Crystal & Symmetry & Theory & Remark & Result \\
\hline
intermetallic CsK$_{3}$Au$_{2}$Bi$_{2}$ & #6 & r²SCAN & doubtful & hole effective mass m$_{h}$* harmonically averaged over directions 1.935 m_e \\
BaSr$_{2}$NiSi$_{2}$O$_{8}$ & #164 & r2SCAN+rVV10 & - & hole effective mass m$_{h}$* harmonically averaged over directions 3.569 m_e; maximum spin magnetic moment on a single atom 1.736 μB \\
Ga$_{4}$AsP$_{2}$Sb & #82 & BEEF-vdW & - & hole effective mass m$_{h}$* harmonically averaged over directions 0.091 m_e; highest zone-center phonon frequency of the computed cell 340.2 cm⁻¹; energy of mixing ΔE$_{mix}$ (reference states: Ga$_{4}$P$_{3}$Sb and Ga$_{4}$As$_{3}$Sb, both in space group I$\bar{4}$2m) -2.313 meV per atom \\
K$_{3}$Au$_{3}$H$_{4}$F$_{2}$ & #8 & TASK & doubtful & hole effective mass m$_{h}$* harmonically averaged over directions 2.441 m_e \\
rubidium lithium tin chloride (RbLiSnCl$_{6}$) & #149 & r2SCAN+D3(BJ) & doubtful & hole effective mass m$_{h}$* harmonically averaged over directions 5.470 m_e \\
RbGeAs & #156 & GGA-PBEsol & doubtful: the gap is so narrow that the bands may be inverted & hole effective mass m$_{h}$* harmonically averaged over directions 0.196 m_e \\
AgCuZnSiSe$_{4}$ & #82 & GGA-PBEsol & doubtful: the gap is so narrow that the bands may be inverted & hole effective mass m$_{h}$* harmonically averaged over directions 0.137 m_e \\
MgAt$_{2}$ & #137 & LDA & - & hole effective mass m$_{h}$* harmonically averaged over directions 1.204 m_e \\
Mg2GeSiP4 & I-4 & LDA & - & hole effective mass m$_{h}$* harmonically averaged over directions 0.321 m_e \\
GaSeF & P21/m & r2SCAN+D3(BJ) & doubtful & hole effective mass m$_{h}$* harmonically averaged over directions 2.151 m_e \\
AgBTe2 & I-42d & r2SCAN+rVV10 & - & hole effective mass m$_{h}$* harmonically averaged over directions 0.234 m_e \\
lutetium scandium indium nitride (Lu$_{2}$Sc$_{3}$In$_{2}$N$_{7}$) & #160 & r2SCAN+D3(BJ)+SOC & - & hole effective mass m$_{h}$* harmonically averaged over directions 0.441 m_e \\
Bi$_{3}$Tl$_{3}$Se$_{2}$STe$_{3}$ & #8 & OFR2 & - & hole effective mass m$_{h}$* harmonically averaged over directions 0.163 m_e \\
cesium thallium tantalum selenide (Cs$_{2}$TlTaSe$_{4}$) & #121 & rev-vdW-DF2 & doubtful & hole effective mass m$_{h}$* harmonically averaged over directions 1.189 m_e \\
SnGe$_{3}$S$_{3}$Te & #6 & MVS & - & hole effective mass m$_{h}$* harmonically averaged over directions 0.700 m_e \\
cadmium tungsten nitride (Cd$_{3}$WN$_{4}$) & #121 & HSE & doubtful & hole effective mass m$_{h}$* harmonically averaged over directions 0.870 m_e \\